Calculated properties

Formula, Functional, Remark, Result
ScPtSb(110)/RbDyS2(10-14) interface, r2SCAN+rVV10, -, W_sep 0.69 J/m²; minimum atom–atom distance between film and substrate 2.62 angstrom; interface dipole Δ 1.08 eV
ScB12(110)/Mg3P2O8(011) interface, r2SCAN+rVV10, this method failed a lab check: work of separation, W_sep 0.86 J/m²
V2AlC(10-10)/tetragonal GeO2(100) interface, r2SCAN+rVV10, this method failed a lab check: work of separation, W_sep 2.19 J/m²
Rh(111) on HfO2(001) (tetragonal zirconia structure), r2SCAN+rVV10, this method failed a lab check: a work of adhesion's change between two substrates, W_sep 1.43 J/m²; interfacial work of adhesion (bounded above by 2γ of the metal) 1.43 J/m²; θ_c 118 degrees
FeCo(110)/NiO(100) interface, r2SCAN+rVV10, this method failed a lab check: work of separation, W_sep 2.26 J/m²
Pm-3m PdCu3(100) on I-42m Cu2ZnGeSe4(001), r2SCAN+rVV10, this method failed a lab check: work of separation, W_sep 1.39 J/m²
CuGaSe2(110)/ZnSnP2(110) interface, r2SCAN+rVV10, -, W_sep 1.55 J/m²; d_min across the interface 2.21 angstrom; interface dipole Δ 0.03 eV
Sb(01-15)/Zn2V2O7(110) interface, r2SCAN+rVV10, this method failed a lab check: work of separation, W_sep 0.33 J/m²